compound & symmetry & system & functional & remark & energy of the first plasmon for the polarisation of highest conductivity or averaged over polarisations [eV] \\
\hline
Y2Pt & Pnma & - & r2SCAN, for the best-conducting or the mean polarisation & - & 12.79 \\
Th$_3$TlC & Pm-3m & - & r2SCAN, for the best-conducting or the mean polarisation & - & 13.44 \\
YRhSi & Pnma & - & r2SCAN, for the best-conducting or the mean polarisation & - & 16.37 \\
Ag$_3$Sn$_2$Sb & P6$_3$/mmc & - & r2SCAN, for the best-conducting or the mean polarisation & - & 12.28 \\
Pt$_3$Ge$_2$ & Cmcm & - & r2SCAN, for the best-conducting or the mean polarisation & - & 18.88 \\
CaZrPt2As2 & P63/mmc & - & r2SCAN, for the best-conducting or the mean polarisation & above a zero of ε1 at 1.25 eV that is too damped to count & 15.36 \\
PdPtGa4 & P4/mmm & - & r2SCAN, for the best-conducting or the mean polarisation & - & 14.80 \\
PdSb2 & Pnnm & - & r2SCAN, for the best-conducting or the mean polarisation & - & 16.31 \\
Mg$_6$AuGa$_2$ & P-62m & wavelength: 300, thickness: 10 & PBEsol, for the best-conducting or the mean polarisation & - & 11.72 \\
KTa$_2$O$_5$ & Cmmm & - & r2SCAN+rVV10, for the best-conducting or the mean polarisation & - & 2.27 \\
L12 LuPt$_3$ & Pm-3m & - & r2SCAN, for the best-conducting or the mean polarisation & above a zero of ε1 at 0.91 eV that is too damped to count & 13.75 \\
Na$_{21}$Ba$_5$B$_{24}$ & P4/mmm & wavelength: 800, thickness: 10 & r2SCAN, for the best-conducting or the mean polarisation & above a zero of ε1 at 2.77 eV that is too damped to count & 9.19 \\
CaMg & Pm-3m & - & r2SCAN, for the best-conducting or the mean polarisation & - & 9.79 \\
LuIrSi & Pnma & - & r2SCAN+rVV10, for the best-conducting or the mean polarisation & - & 19.21 \\
HgTaS$_2$ & P6$_3$/mmc & - & r2SCAN, for the best-conducting or the mean polarisation & - & 1.38 \\
TiPt$_2$Al$_3$ & Pn-3m & - & r2SCAN, for the best-conducting or the mean polarisation & above a zero of ε1 at 1.57 eV that is too damped to count & 15.88 \\